Simulation summary

Task: estimate the r²SCAN result for Ge substituting for As in Pd7CuAs2 (space group I4/mmm) (1 in 6).
Answer: cell parameter a 3.984 angstrom, lattice constant c 19.73 angstrom, average distance from the dopant site to its 8 nearest neighbors 2.504 angstrom and change in average atomic volume -0.221 %

Task: estimate the HSE06 result for a (110)-oriented surface of triclinic Cu1 O6 V2 (space group P$\bar{1}$, #2) (film 9.6 angstroms in thickness).
Answer: E$_{vac}$ − E$_{CBM}$ 6.13 eV

Task: estimate the r²SCAN result for a (0001)-oriented surface of rhombohedral Au2 Mg4 Pd1 (space group R$\bar{3}$m, #166) (film 21.9 angstroms in thickness).
Answer: mean nearest-neighbour (NN) spacing 2.749 angstrom, film thickness measured between the outermost atomic centers 20.10 angstrom and minimum nearest-neighbour distance 2.741 angstrom

Q: What does r²SCAN give for a neutral Cu-site vacancy in tetragonal As4 Cu1 Hf2 (space group P$\bar{4}$m2, #115) (relative to the pure elements, supercell of 28 atoms)?
A: The E$_{f}$ is 0.45 eV.

Q: What does r²SCAN+SOC give for a (100)-oriented surface of tetragonal La1 Si1 Zn3 (space group I4mm, #107) (film 6.2 angstroms in thickness) (remark: doubtful: it includes the strain energy of another functional's geometry)?
A: The surface energy is 1.25 J/m2.

Task: estimate the LDA result for a Sn substitutional on As in tetragonal As1 Sb1 U1 (space group P4/nmm, #129) (site fraction 1/8) (remark: doubtful: it includes the strain energy of another functional's geometry).
Answer: substitution energy E$_{sub}$ 2.00 eV

Task: estimate the TASK result for a 2D sheet of monoclinic I2 S2 Zr1 (space group C2/m, #12) (4 layers thick).
Answer: E$_{vac}$ − E$_{CBM}$ 4.27 eV

Q: What does r²SCAN give for a neutral Rh vacancy in Ca2RhAl3 (space group R-3m) (24-atom cell)?
A: The mean outward relaxation of the nearest neighbours around the defect is 0.124 angstrom and the max. displacement of host atoms is 0.141 angstrom.

Q: What does r²SCAN give for a Te substitutional on I in a sheet of Ca2 I6 Mn1 (site fraction 1/24)?
A: The E$_{vac}$ − E$_{CBM}$ is 5.45 eV.

Q: What does HSE06 give for a (010)-oriented surface of orthorhombic Pd3 Ti2 (space group Cmcm, #63) (film 4.7 angstroms in thickness)?
A: The electronic DOS in a window of about ±0.4 eV centered on the Fermi energy is 0.645 states/eV per atom.

Task: estimate the LDA result for a 2D sheet of monoclinic Bi5 S4 Sb1 Te5 (space group Cm, #8) (number of layers: 1).
Answer: hole effective mass (harmonic mean over directions) 1.124 m₀

Task: estimate the PET-OMat-S (machine-learned potential) result for a neutral Te-site vacancy (site 3 of 3) in rhombohedral Be1 Hg6 Te7 (space group R3, #146) (relative to the pure elements, supercell of 28 atoms).
Answer: E$_{f}$ 1.15 eV